{"compound": "SnSb2Te4", "system": "sheet", "method": "RPBE", "ionization potential [eV]": 4.7}
{"compound": "SnGeSe2", "system": "sheet", "method": "rev-vdW-DF2", "ionization potential [eV]": 5.0}
{"compound": "PbO", "system": "sheet", "method": "r2SCAN meta-GGA", "ionization potential [eV]": 4.8}
{"compound": "TiSnF8", "system": "sheet, -2% biaxial strain in its plane", "method": "DFT (PBEsol)", "ionization potential [eV]": 10.4}
{"compound": "InGaSeTe", "system": "sheet", "method": "DFT (PBEsol)", "remark": "doubtful", "ionization potential [eV]": 4.9}
{"compound": "SnPtS2Se2", "system": "sheet", "method": "rSCAN", "ionization potential [eV]": 5.9}
{"compound": "SnPtS4", "system": "sheet, at the lattice parameters of SnPtSe4", "method": "DFT (PBEsol)", "ionization potential [eV]": 6.3}
{"compound": "Hf4Se4TeS3", "system": "sheet", "method": "DFT (PBEsol)", "remark": "doubtful", "ionization potential [eV]": 5.5}